formula & case & functional & remark & desorption energy of the gaseous product [eV] \\
\hline
Cl-covered Si(001)-2×1 & reaction Si2H6(g) + Cl* → SiH3* + SiH3Cl(g) (exchange with a surface group; the two bonds swap partners) at a surface Ge atom next to Si, 2.36 nm² cell & HSE06-D3(BJ)//r2SCAN+rVV10 & not checked against measurements; includes a rearrangement after desorption & -0.06 \\
SiO$_2$ (amorphous, OH surface density 4.1/nm²) & etch step (*O)Si(OH)3 + H2O(g) → *OH + Si(OH)4(g) (H2O breaking the last Si-O back bond; once the site has reacted with 2 H2O), scission of the 1.63 Å bond at the Si with starting Si-O bonds of 1.61, 1.61, 1.63 and 1.65 Å, in-plane cell area 1.45 nm² & HSE06-D3(BJ)//r2SCAN+rVV10 with a CCSD(T) cluster correction & not checked against measurements; a better way to the gas may need less; one patch of a glass that a learned potential made; one site of one small amorphous model; the surface is metastable, as it has a lower form & 1.39 \\
fluorine-terminated m-HfO$_2$(-111) with a F surface density of 18.3 nm⁻² & ligand transfer F* + SiCl2(CH3)2 → Cl* + SiFCl(CH3)2, which hands Cl to a top Hf atom (originally bonded to 5 F and 3 O), surface area of 1.31 nm² per cell & ωB97M-V//r2SCAN+rVV10 & not checked against measurements; includes a rearrangement after desorption; the ligand ends on another atom; the starting site has a lower form; the surface is metastable, as it has a lower form & -0.64 \\
Cl-terminated Si(100)-(2×1), one Cl per dimer atom & etch step (*Ge)SiCl3 + Cl(g) → *Ge• + SiCl4(g) (Cl• breaking the last Si-Ge back bond, from the Si side; once the site has reacted with 2 Cl2; Ge in place of two of the site's Si neighbours), surface area of 1.18 nm² per cell & rev-vdW-DF2//r2SCAN+rVV10 & not checked against measurements; includes the strain of a crowded layer & 0.31 \\
β-Si$_3$N$_4$(0001) slab whose surface carries 6.0 F atoms and 6.0 NH species per nm² & etch step (*N)SiF3 + *Si-F → *N-*Si + SiF4(g), where the two that stay were already bonded before the step (SiF4 leaving, with a neighbour's F; once the site has reacted with 2 HF), surface area of 1.50 nm² per cell & ωB97M-V//r2SCAN+rVV10 & r2SCAN+rVV10 missed its lab check on desorption; the product is barely a minimum & 0.50 \\